DFT results

## intermetallic FePt3Cu2 [Cmmm]
r²SCAN results
volume: 14 A^3/atom

## mercury nickel sulfide HgNi2S3 [P-3m1]
r²SCAN results
volume: 17 A^3/atom

## NH4C2HO4 [P2_1/c]
r2SCAN+rVV10 results
volume: 9 A^3/atom

## MnN2S2 [P-1]
r2SCAN+rVV10 results
volume: 19 A^3/atom

## K3NbO2S2 [Fmm2]
r2SCAN+rVV10 results
volume: 25 A^3/atom

## intermetallic Ti5TaAl4 [P4/mmm]
r²SCAN results
volume: 16 A^3/atom

## intermetallic Tb4MgIr [F-43m]
r²SCAN results
volume: 27 A^3/atom

## francium platinum hydride Fr2PtH4 [I4/mmm]
r2SCAN+rVV10 results
volume: 25 A^3/atom

## intermetallic YZr2Rh [Immm]
r²SCAN results
volume: 22 A^3/atom

## LaMgZn [P-6m2]
r²SCAN results
volume: 25 A^3/atom

## titanium vanadium nitride Ti3V2N4 [C2/m]
r²SCAN results
volume: 10 A^3/atom

## thallium bismuth titanium sulfide Tl3Bi3TiS8 [R-3m]
r2SCAN+rVV10 results
volume: 27 A^3/atom

## intermetallic Ba3Pd2Bi3 [Cmcm]
r2SCAN+rVV10 results
volume: 31 A^3/atom

## Ag14GaSn [Amm2]
r²SCAN results
volume: 18 A^3/atom

## potassium copper protactinium telluride K2Cu2PaTe4 [C2/m]
r2SCAN+rVV10 results
volume: 30 A^3/atom

## potassium calcium iron bromide KCaFeBr5 [C2/c]
r2SCAN+U+rVV10 results
volume: 33 A^3/atom